Calculated properties

## hexagonal ordered Ta₀.₂₅Nb₀.₇₅N (P-6m2), +1.6% uniaxial strain parallel to [11-20]
PET-MAD-S 1.6 (machine-learned potential) results
strain energy: 3.230 meV atom⁻¹
uniaxial stress (+ tensile, − compressive): 6.169 GPa

## rhombohedral Bi2 Ca1 Pd4 Zr1 (R-3m), +0.5% equibiaxial strain in (0001)
PET-MAD-S 1.6 (machine-learned potential) results
strain energy: 0.513 meV atom⁻¹
average in-plane normal stress (+ tensile, − compressive): 0.793 GPa

## rhombohedral ordered AlP₀.₅Sb₀.₅ (R3m), +1.6% equibiaxial strain in (0001), other strain components zero
PET-MAD-S 1.6 (machine-learned potential) results
strain energy: 5.713 meV atom⁻¹
average in-plane normal stress (+ tensile, − compressive): 2.224 GPa

## K3NaS2O8 (P-3m1), +1.2% biaxial strain in the (10-10) plane
DFT (PBEsol) results
strain energy: 0.552 meV atom⁻¹
average in-plane normal stress (+ tensile, − compressive): 0.800 GPa

## tetragonal Al2 Ga1 In1 Sb4 (P-4m2), +1% uniaxial strain parallel to [110]
PET-OMAD-S+D3(BJ) (machine-learned potential) results
strain energy: 0.409 meV atom⁻¹
uniaxial stress (+ tensile, − compressive): 0.448 GPa

## β-Ge3N4 (P63/m), +1.5% biaxial strain in the (0001) plane, other dimensions held
PBE+D3(BJ) results
remark: doubtful: it includes the strain energy of another functional's geometry
strain energy: 3.511 meV atom⁻¹

## Cd3STe2 (Cm), +2.4% biaxial strain in the (001) plane, other dimensions held
Stillinger-Weber (force field) results
strain energy: 12.05 meV atom⁻¹
average in-plane normal stress (+ tensile, − compressive): 2.519 GPa

## rhombohedral Al7 As4 Sb3 (R3m), -4.5% equibiaxial strain in (0001), other strain components zero
DFT (PBE) results
strain energy: 52.67 meV atom⁻¹
average in-plane normal stress (+ tensile, − compressive): -7.788 GPa